fluorine-terminated m-HfO₂(001) with a bridging F density of 7.6 nm⁻², C atom (bonded to 3 H and Si, and to Hf of the surface) of intact adsorbed SiMe3(NHSiMe3), θ = 0.95 nm⁻² / r2SCAN ΔSCF on r2SCAN+rVV10 geometries (remark: its lab check passed, but had no case like this; one of several forms of this termination; the surface is metastable, as it has a lower form) / C 1s BE (vs. E_vac of the adsorbate-free surface, one-point calibration to experiment): 289.56 eV
dried amorphous SiO2, with strained, exposed Si and 1.4 free OH per nm², C atom (in C2H8NSi; bonded to 3 H and N; one of 2 alike) of reacted SiH3(NMe2) (split into C2H8NSi (on O) and H (on Si)), coverage 0.69 per nm² / PBEsol ΔSCF on r2SCAN+rVV10 geometries (remark: its lab check passed, but had no case like this; one small patch, and a learned potential made the glass; the surface is metastable, as it has a lower form; other products may be lower) / C 1s BE (vs. E_vac of the adsorbate-free surface, one-point calibration to experiment): 291.31 eV